## SrCa3Hf4O12 in Pm, interstitial H
r2SCAN with HSE06 band edges results
transition level ε(+1/-1) measured from the VBM: 4.34 eV
transition level ε(+1/-1) measured down from the CBM: 1.73 eV

## orthorhombic MoO3, vacant O site, site 4c at 0.23 0.25 0.03
HSE06 hybrid DFT results
remark: further charges may be stable
transition level ε(+2/+1) measured from the VBM: 2.09 eV
transition level ε(+2/+1) measured down from the CBM: 1.45 eV
transition level ε(+1/0) measured from the VBM: 2.75 eV
transition level ε(+1/0) measured down from the CBM: 0.79 eV

## monoclinic ZrO2 in P21/c, Nb on Zr's site next to interstitial F
r2SCAN meta-GGA results
remark: Nb_Zr–F_i(+2) can rearrange into a lower defect; Nb_Zr–F_i(+2) is lower with its parts further apart; Nb_Zr–F_i can rearrange into a lower defect; the host may rearrange around Nb_Zr–F_i(+2); F_i(+1) can rearrange into a lower defect; F_i can rearrange into a lower defect
binding energy Eb (Nb_Zr^{+1} + F_i^{+1} -> (Nb_Zr–F_i)^{+2}, energy cost of separating the pair): -0.17 eV

## BiAsSe in C2/m
r2SCAN+rVV10 results
closest atomic contact between neighboring layers: 3.60 Å

## PSe2 in C2/m
HSE06 hybrid DFT results
calculated monolayer energy gap: 1.24 eV

## BiSeBr in Pnma, (100) slab, outermost layer Se, subsurface Bi, from the bulk band edges
HSE06 hybrid DFT results
ionization energy: 6.04 eV

## alpha-quartz SiO2 in P3221, C on O's site next to C on O's site
HSE06 hybrid DFT results
remark: C_O–C_O(-4) may not be converged
binding energy Eb (Fermi energy at the conduction band edge, energy cost of separating the pair): -2.33 eV

## NbCrSi in P-62m, (0001) slab, outermost layer Cr3Si2, subsurface Nb3Si
r2SCAN meta-GGA results
vacuum work function: 4.39 eV

## BaNiF4 in Cmc2_1, (100) slab, outermost layer BaNiF4, subsurface BaNiF4
r2SCAN+U results
out-of-plane displacement of outer nickel atoms (positive away from the slab centre): -0.16 Å
out-of-plane displacement of outer barium atoms (positive away from the slab centre): -0.11 Å

## Na4CdU3N8 in R-3m, U on Cd's site, in equilibrium with the phases into which the crystal would decompose
r2SCAN with HSE06 band edges results
remark: Its formation energy is below zero at every Fermi level, so either the crystal takes up this defect in bulk, or a competing phase that would limit it isn't listed
energy of formation for net charge +4 with the electron chemical potential at the VBM: -4.51 eV
energy of formation for net charge +3 with the electron chemical potential at the VBM: -3.96 eV
energy of formation for net charge +1 with the electron chemical potential at the VBM: -1.81 eV
energy of formation for net charge 0 with the electron chemical potential at the VBM: -0.68 eV

## BaMn2Sn2 in I4/mmm, (103) surface, ending in Mn over Sn
r2SCAN meta-GGA results
specific surface energy: 0.70 J m⁻²

## cubic CaF2, La replacing Ca next to interstitial H
r2SCAN meta-GGA results
remark: La_Ca–H_i(+2) is lower with its parts further apart
metastable transition level ε(+2/+1) measured from the VBM: 3.75 eV

## Mo3NiB3 in Cmcm, (130) surface, ending in 2 B over Mo2B
r2SCAN meta-GGA results
isotropic part of the surface stress tensor (positive for tension): 3.8 N/m

## MgMn(CO3)2 in R-3, (10-14) surface, ending in O over O and MgMnC2O2
r2SCAN+U results
specific surface energy: 0.57 J m⁻²

## Ca4Ir in I4_1/amd, (101) slab, outermost layer Ca, subsurface Ca and 2 Ca
r2SCAN meta-GGA results
out-of-plane displacement of outer calcium atoms (positive away from the slab centre): 0.06 Å

## CaB4O7 in Pmn2_1, (010) slab, outermost layer 2 O, subsurface CaB2, from the bulk band edges
r2SCAN meta-GGA results
ionization energy: 7.38 eV

## beta-Si3N4 in P6_3/m, P replacing Si next to antisite Si on the N sublattice
HSE06 hybrid DFT results
remark: P_Si–Si_N(+2) can rearrange into a lower defect; the host may rearrange around P_Si–Si_N(+2); P_Si–Si_N can rearrange into a lower defect
defect magnetic moment μ in the q = +2 state: 0 μB

## PdIrTeO6 in P-31c, neutral vacant Pd site, Pd-rich
r2SCAN meta-GGA results
unrelaxed defect formation energy: 1.90 eV
net magnetic moment change Δμ: -4 μB

## Y5Ge0.75Ga2.25 in P6_3/mcm, randomly substituted solid solution
r2SCAN meta-GGA results
E_mix: -13.6 meV atom⁻¹
alloy interaction parameter: -0.194 eV per shared site
net spin magnetization: 0.03 μB/atom
D_calc: 5.23 g cm⁻³
volume expansion relative to Vegard's rule: -0.5 %

## orthorhombic Si2N2O, H_i migration, singly negative
HSE06 hybrid DFT results
migration energy (Em) parallel to [0 1 0]: 0.92 eV

## LiPbVO4 in P2_1/m
r2SCAN+rVV10 results
exfoliation energy normalised by in-plane area: 39.9 meV/Å²
exfoliation energy: 81 meV atom⁻¹
exfoliation energy without layer relaxation: 57.5 meV/Å²

## Sn0.375Cd0.625S in P6_3mc, randomly substituted solid solution
HSE06 hybrid DFT results
remark: The cell didn't keep the structure that is given, since its atoms moved up to 1.9 Å from their sites and it was strained by 5%, so its values are those of a distorted form
calculated E_gap: 1.84 eV

## Ca5Al2Sb6 in Pbam, Ge replacing Sb, site 4h at 0.02 0.4 0.5
HSE06 hybrid DFT results
remark: further charges may be stable
transition level ε(0/-1) measured from the VBM: 0.24 eV
transition level ε(0/-1) measured down from the CBM: 0.39 eV

## C4H18Ca2Cl4O8 in P2_1/c
HSE06 hybrid DFT results
calculated monolayer energy gap: 6.40 eV

## Y3BiO7 in P-1, native O interstitial
r2SCAN with HSE06 band edges results
transition level ε(+2/0) measured from the VBM: 0.72 eV
transition level ε(+2/0) measured down from the CBM: 2.33 eV
transition level ε(0/-2) measured from the VBM: 1.82 eV
transition level ε(0/-2) measured down from the CBM: 1.23 eV

## pyrite-type PtP2 in Pa-3, self-trapped hole
r2SCAN meta-GGA results
remark: no self-trapped carrier was found
trapping energy E_trap: 0.00 eV

## CrPd5As in P4/mmm, (101) surface, ending in half a plane of Pd over Pd and Pd
r2SCAN meta-GGA results
out-of-plane displacement of outer palladium atoms (positive away from the slab centre): -0.21 Å

## ordered Sn0.5Ge0.5O2 in I4_1md, interstitial H, in the growth that favours it most
r2SCAN with HSE06 band edges results
energy of formation for net charge +1 with the electron chemical potential at the VBM: -1.80 eV
energy of formation for net charge 0 with the electron chemical potential at the VBM: 1.24 eV

## CsCdBr3 in P63/mmc, Se on Br's site, in the growth that favours it most
r2SCAN+rVV10 with HSE06 band edges results
energy of formation for net charge +3 with the electron chemical potential at the VBM: -0.66 eV
energy of formation for net charge +2 with the electron chemical potential at the VBM: -0.05 eV
energy of formation for net charge +1 with the electron chemical potential at the VBM: 0.09 eV
energy of formation for net charge 0 with the electron chemical potential at the VBM: 1.40 eV
energy of formation for net charge -1 with the electron chemical potential at the VBM: 3.10 eV

## chalcopyrite CuGaSe2 in I-42d, Tm on Cu's site, in the growth that favours it most
r2SCAN with HSE06 band edges results
remark: further charges may be stable
formation energy ΔEf with the Fermi level at the center of the bandgap: 2.39 eV

## VCoB3 in Cmcm, (001) slab, outermost layer VCoB3, subsurface VCoB3
r2SCAN meta-GGA results
vacuum work function: 5.31 eV

## monoclinic HfO2, Al replacing Hf next to Sr replacing Hf
r2SCAN meta-GGA results
remark: the host may rearrange around Al_Hf–Sr_Hf(-1); the host may rearrange around Sr_Hf(0)
binding energy Eb (Al_Hf^{-1} + Sr_Hf^{0} -> (Al_Hf–Sr_Hf)^{-1}, energy cost of separating the pair): 1.76 eV